| Compound | Space group | Case | Method | Result |
|---|---|---|---|---|
| CeMo2CSi2 | P4/mmm | +1% biaxial strain in the (110) plane | DFT-PBEsol | lattice strain Δd/d$_0$ of the (110) planes -0.828 % |
| CsScCl$_4$ | P4$_2$/nmc, tetragonal | -1% biaxial strain in the (001) plane | DFT-PBEsol | cell parameter a 7.068 angstrom; c-axis length 8.807 angstrom; ρ$_{calc}$ 2.413 g/cm3; avg. NN distance r$_{NN}$ 2.523 angstrom; shortest center-to-vertex distance in the Cl coordination polyhedron 2.320 angstrom; maximum distance from Cl to its first-shell neighbors 2.320 angstrom |